Simulation summary

Crystal, Symmetry, Functional, Result
MgRuRhSn, F-43m, DFT (r2SCAN), 4d-projected local density of states at the Fermi level per eV per ruthenium atom 0.61; 4d-projected local density of states at the Fermi level per eV per rhodium atom 0.26; 5s-projected local density of states at the Fermi level per eV per tin atom 0.025; 5p-projected local density of states at the Fermi level per eV per tin atom 0.16
IrCuGa3, C2/m, DFT (r2SCAN), 5d-projected local density of states at the Fermi level per eV per iridium atom 0.32; 3d-projected local density of states at the Fermi level per eV per copper atom 0.083; 4s-projected local density of states at the Fermi level per eV per gallium atom 0.057; 4p-projected local density of states at the Fermi level per eV per gallium atom 0.18
ZrCoIrAl, F-43m, DFT (r2SCAN), 4d-projected local density of states at the Fermi level per eV per zirconium atom 0.29; 3d-projected local density of states at the Fermi level per eV per cobalt atom 0.25; 5d-projected local density of states at the Fermi level per eV per iridium atom 0.24; 3p-projected local density of states at the Fermi level per eV per aluminum atom 0.23
Y2Co5Ge4, Fmmm, DFT (r2SCAN), 4d-projected local density of states at the Fermi level per eV per yttrium atom 0.51; 3d-projected local density of states at the Fermi level per eV per cobalt atom 0.45; 4s-projected local density of states at the Fermi level per eV per germanium atom 0.015; 4p-projected local density of states at the Fermi level per eV per germanium atom 0.20
La3Ni2Ir7, R-3m, DFT (r2SCAN), 5d-projected local density of states at the Fermi level per eV per lanthanum atom 0.27; 4f-projected local density of states at the Fermi level per eV per lanthanum atom 0.060; 3d-projected local density of states at the Fermi level per eV per nickel atom 1.01; 5d-projected local density of states at the Fermi level per eV per iridium atom 1.02
Mg3Rh4Ga, P4/mmm, DFT (r2SCAN), 4d-projected local density of states at the Fermi level per eV per rhodium atom 0.48; 4s-projected local density of states at the Fermi level per eV per gallium atom 0.058; 4p-projected local density of states at the Fermi level per eV per gallium atom 0.30
V4CAs2, Pbam, DFT (r2SCAN), 3d-projected local density of states at the Fermi level per eV per vanadium atom 0.84; 2p-projected local density of states at the Fermi level per eV per carbon atom 0.064; 4s-projected local density of states at the Fermi level per eV per arsenic atom 0.009; 4p-projected local density of states at the Fermi level per eV per arsenic atom 0.097
CaPd8Cu4, I4/mmm, DFT (r2SCAN), 3d-projected local density of states at the Fermi level per eV per calcium atom 0.11; 4d-projected local density of states at the Fermi level per eV per palladium atom 0.78; 3d-projected local density of states at the Fermi level per eV per copper atom 0.21
PdSbS, Pca21, DFT (r2SCAN), 4d-projected local density of states at the Fermi level per eV per palladium atom 0.53; 5s-projected local density of states at the Fermi level per eV per antimony atom 0.14; 5p-projected local density of states at the Fermi level per eV per antimony atom 0.33; 3p-projected local density of states at the Fermi level per eV per sulfur atom 0.46
BaBiAs, C2/m, r²SCAN+rVV10, 5d-projected local density of states at the Fermi level per eV per barium atom 0.13; 6s-projected local density of states at the Fermi level per eV per bismuth atom 0.021; 6p-projected local density of states at the Fermi level per eV per bismuth atom 0.28; 4s-projected local density of states at the Fermi level per eV per arsenic atom 0.007; 4p-projected local density of states at the Fermi level per eV per arsenic atom 0.17
Fe5Ir3, Cmmm, DFT (r2SCAN), 3d-projected local density of states at the Fermi level per eV per iron atom 0.32; 5d-projected local density of states at the Fermi level per eV per iridium atom 0.15
Sr2Al3Si, R-3m, DFT (r2SCAN), 4d-projected local density of states at the Fermi level per eV per strontium atom 0.37; 3p-projected local density of states at the Fermi level per eV per aluminum atom 0.35; 3p-projected local density of states at the Fermi level per eV per silicon atom 0.33
AgTi6S12, C2/m, DFT (r2SCAN), 4d-projected local density of states at the Fermi level per eV per silver atom 0.059; 3d-projected local density of states at the Fermi level per eV per titanium atom 0.90; 3p-projected local density of states at the Fermi level per eV per sulfur atom 0.089
Ni3CuZn4, I4/mmm, DFT (r2SCAN), 3d-projected local density of states at the Fermi level per eV per nickel atom 0.34; 3d-projected local density of states at the Fermi level per eV per copper atom 0.082; 3d-projected local density of states at the Fermi level per eV per zinc atom 0.009
LaPd9Cu3, C2/m, DFT (r2SCAN), 5d-projected local density of states at the Fermi level per eV per lanthanum atom 0.26; 4f-projected local density of states at the Fermi level per eV per lanthanum atom 0.016; 4d-projected local density of states at the Fermi level per eV per palladium atom 0.76; 3d-projected local density of states at the Fermi level per eV per copper atom 0.23
PdIn3Sn, C2/m, DFT (r2SCAN), 4d-projected local density of states at the Fermi level per eV per palladium atom 0.13; 5s-projected local density of states at the Fermi level per eV per indium atom 0.096; 5p-projected local density of states at the Fermi level per eV per indium atom 0.33; 5s-projected local density of states at the Fermi level per eV per tin atom 0.078; 5p-projected local density of states at the Fermi level per eV per tin atom 0.42
Sc6CoAg2, Amm2, DFT (r2SCAN), 3d-projected local density of states at the Fermi level per eV per scandium atom 1.02; 3d-projected local density of states at the Fermi level per eV per cobalt atom 0.47; 4d-projected local density of states at the Fermi level per eV per silver atom 0.048
MnAu3Ga, Cmcm, DFT (r2SCAN), 3d-projected local density of states at the Fermi level per eV per manganese atom 0.22; 5d-projected local density of states at the Fermi level per eV per gold atom 0.054; 4s-projected local density of states at the Fermi level per eV per gallium atom 0.077; 4p-projected local density of states at the Fermi level per eV per gallium atom 0.28
Mg8Sn, I4/mmm, DFT (r2SCAN), 5s-projected local density of states at the Fermi level per eV per tin atom 0.044; 5p-projected local density of states at the Fermi level per eV per tin atom 0.30
CaY2Rh3, P4/mmm, DFT (r2SCAN), 3d-projected local density of states at the Fermi level per eV per calcium atom 0.19; 4d-projected local density of states at the Fermi level per eV per yttrium atom 0.32; 4d-projected local density of states at the Fermi level per eV per rhodium atom 0.30
VPd6In, P4/mmm, DFT (r2SCAN), 3d-projected local density of states at the Fermi level per eV per vanadium atom 1.22; 4d-projected local density of states at the Fermi level per eV per palladium atom 0.47; 5s-projected local density of states at the Fermi level per eV per indium atom 0.039; 5p-projected local density of states at the Fermi level per eV per indium atom 0.097
NbFe2Ru, F-43m, DFT (r2SCAN), 4d-projected local density of states at the Fermi level per eV per niobium atom 0.44; 3d-projected local density of states at the Fermi level per eV per iron atom 0.22; 4d-projected local density of states at the Fermi level per eV per ruthenium atom 0.25
MgAg6In2, P42/mnm, DFT (r2SCAN), 4d-projected local density of states at the Fermi level per eV per silver atom 0.044; 5s-projected local density of states at the Fermi level per eV per indium atom 0.086; 5p-projected local density of states at the Fermi level per eV per indium atom 0.56
Nb3RuB7, Cmcm, DFT (r2SCAN), 4d-projected local density of states at the Fermi level per eV per niobium atom 0.51; 4d-projected local density of states at the Fermi level per eV per ruthenium atom 0.43; 2p-projected local density of states at the Fermi level per eV per boron atom 0.089